{"compound": "YCu", "space_group": "Pm3̄m", "method": "GGA-PBEsol", "DOS near EF (about ±0.4 eV) [states/eV per atom]": 0.701}
{"compound": "HfZrVN₃", "space_group": "P3̄m1", "method": "revPBE", "DOS near EF (about ±0.4 eV) [states/eV per atom]": 0.539}
{"compound": "TiW7", "space_group": "Cmmm", "system": "Ta substituting for W (site 1 of 4), 3.57% Ta", "method": "r2SCAN+D3(BJ)-ATM", "DOS near EF (about ±0.4 eV) [states/eV per atom]": 0.548}
{"compound": "W3MoSi8", "space_group": "P2/m", "system": "As substituting for Si (site 1 of 4), 12.5% As", "method": "GGA-PBEsol", "DOS near EF (about ±0.4 eV) [states/eV per atom]": 0.212}
{"compound": "NbWSSe₃", "space_group": "Pmm2", "system": "tantalum replacing niobium (Ta_Nb) (next to 4 S and 2 Se), 1 in 4", "method": "optB88-vdW", "remark": "doubtful: the cells may differ in a second way, such as a distortion that only some of them made, so their differences needn't come from the stated change", "DOS near EF (about ±0.4 eV) [states/eV per atom]": 0.405}
{"compound": "full-Heusler TiCo₂Sn", "system": "indium replacing tin (In_Sn), 1 in 8", "method": "GGA-PBEsol", "DOS near EF (about ±0.4 eV) [states/eV per atom]": 0.557, "spin polarization around the Fermi energy [%]": 9.47, "cell spin magnetic moment [μB]": 14.97, "largest local spin magnetic moment μ_spin [μB]": 0.974}
{"compound": "Nb2W2SSe7", "space_group": "P3m1", "system": "neutral Se vacancy (site 4 of 7), 48-atom cell", "method": "GFN1-xTB (tight binding)", "DOS near EF (about ±0.4 eV) [states/eV per atom]": 0.584}
{"compound": "ordered Hf₀.₂₅Ti₀.₇₅Si", "space_group": "Pm", "system": "neutral native silicon interstitial (Siᵢ), 32-atom cell", "method": "GGA-PBEsol", "DOS near EF (about ±0.4 eV) [states/eV per atom]": 0.433}
{"compound": "WCrB₈", "space_group": "C2/m", "system": "carbon replacing boron (C_B) (site 2 of 4), 12.5% C", "method": "r²SCAN", "DOS near EF (about ±0.4 eV) [states/eV per atom]": 0.185}
{"compound": "ZrW₂", "space_group": "Fd3̄m", "system": "scandium replacing zirconium (Sc_Zr), 25% Sc", "method": "GGA-PBE", "DOS near EF (about ±0.4 eV) [states/eV per atom]": 0.602}
{"compound": "LiCo₂S₂O₂", "space_group": "Cm", "system": "phosphorus replacing oxygen (P_O) (site 2 of 3), 25% P", "method": "GGA-PBEsol", "DOS near EF (about ±0.4 eV) [states/eV per atom]": 0.530, "spin polarization around the Fermi energy [%]": -8.15, "cell spin magnetic moment [μB]": 0.747, "largest local spin magnetic moment μ_spin [μB]": 0.342}
{"compound": "TaNb2P3", "space_group": "P-6m2", "method": "GGA-PBEsol", "DOS near EF (about ±0.4 eV) [states/eV per atom]": 0.273}
{"compound": "NbSn₂S₆", "space_group": "P3̄m1", "method": "DFT-LDA", "DOS near EF (about ±0.4 eV) [states/eV per atom]": 0.231}
{"compound": "TaWC", "space_group": "P3m1", "system": "neutral tantalum vacancy (V_Ta), 27-atom cell", "method": "r2SCAN+SOC", "DOS near EF (about ±0.4 eV) [states/eV per atom]": 0.406}
{"compound": "MoVS₄", "space_group": "P6̄m2", "system": "arsenic replacing sulfur (As_S) (next to 3 V), 1 in 16", "method": "DFT-LDA", "DOS near EF (about ±0.4 eV) [states/eV per atom]": 0.463, "spin polarization around the Fermi energy [%]": -0.46, "cell spin magnetic moment [μB]": 0.190, "largest local spin magnetic moment μ_spin [μB]": 0.043}
{"compound": "In₃P₂As", "space_group": "P3̄m1", "system": "cadmium replacing indium (Cd_In) (next to 3 As and 3 P), 16.7% Cd", "method": "GGA-PBEsol", "DOS near EF (about ±0.4 eV) [states/eV per atom]": 0.464}